Task: estimate the DFT-HSE06 result for an yttrium substitutional on calcium (YCa) in β-CaB2H8 (P42/m, no. 84) (1 of 4 replaced).
Answer: energy of substitution 1.33 eV

Task: estimate the DFT (LDA) result for the (100) surface of MgZn2Te3 (I-4m2) (10.9 Å film) (remark: doubtful: it includes the strain energy of another functional's geometry).
Answer: surface energy 0.47 J m-2

Task: estimate the DFT-r2SCAN result for the (100) Y2CaAs2 surface (P4/mbm, no. 127) (film thickness 11.6 Å).
Answer: average DOS within approximately ±0.2 eV of the Fermi level 0.329 states/eV per atom

Task: estimate the HISS result for the (11-20) Ga2Zn2YSr surface (P-3m1, no. 164) (film thickness 6.7 Å).
Answer: computed VBM–CBM gap 0.00 eV

Task: estimate the CAM-B3LYP result for a neutral aluminum vacancy (VAl) (site 2 of 3) in Al3GaIn2P6 (P3m1, no. 156) (36 atoms/cell) (remark: doubtful: the moment doesn't fit the electron count, so bands are partly filled on this k-mesh).
Answer: computed largest spacing between adjacent energy levels near the Fermi level 0.953 eV, computed HOMO-LUMO gap 0.000 eV, total spin magnetic moment of the cell 2 Bohr magnetons and largest on-site spin moment 0.294 Bohr magnetons

Q: What does PBEsol+D3(BJ) give for AlInPSb (Cc, no. 9)?
A: The effective mass of electrons is 0.08 m_0.

Task: estimate the DFT-PBEsol result for Ag2Pd5Sc (I4/mmm, no. 139).
Answer: computed VBM–CBM gap 0.00 eV

Q: What does DFT-HSE06 give for a chlorine substitutional on oxygen (ClO) (next to 1 Cd, 2 Mg and 1 Sn) in Sn2CdMg3O8 (Imm2, no. 44) (1 of 16 replaced) (remark: doubtful: it includes the strain energy of another functional's geometry)?
A: The energy of substitution is 3.43 eV.